Compound  Symmetry  Method  Remark  Energy of formation [eV/atom]
copper tin bismuth antimonide (Cu4Sn2BiSb)  F222  HSE06  doubtful: it includes the strain energy of another functional's geometry  0.23
intermetallic TaMoNiGa5  Pmm2  mBEEF  doubtful: it includes the strain energy of another functional's geometry  -0.26
C15H10Se2  P-1  rVV10  -  0.01
intermetallic Ba2ZnAg3Sn4  P-4m2  WC  doubtful: it includes the strain energy of another functional's geometry  -0.44
Sn4HfS4Se6  P3m1  rev-vdW-DF2  -  -0.62
strontium gold sulfide (SrAuS2)  R-3m  MACE-MPA-0 (machine-learned potential)  doubtful: the cell's symmetry or starting geometry may have kept it from a lower structure  -0.88
zirconium niobium boride (Zr2NbB4)  Immm  r²SCAN  -  -0.82
V6NiGe  Pm-3  PBEsol  -  -0.24
TaCuTe5  Cmcm  r²SCAN  doubtful: it includes the strain energy of another functional's geometry  -0.22
ordered Cd0.5Hg0.25Mg0.25Te  Cm  HSE06  -  -0.62
SnBiSe3  R-3  rev-vdW-DF2  -  -0.31
copper zinc indium oxide (CuZnInO3)  P3m1  rev-vdW-DF2  -  -1.12
barium iridium rhodium phosphide (BaIrRhP2)  I-4m2  PBEsol  -  -0.97
ordered Ti0.25Hf0.75S1.5Se0.5  R-3m  PET-OMAD-S (machine-learned potential)  -  -1.45
Ca4PbO5  I4  WC  doubtful: it includes the strain energy of another functional's geometry  -2.74
intermetallic VWIn  P3m1  MS-PBEl  -  0.22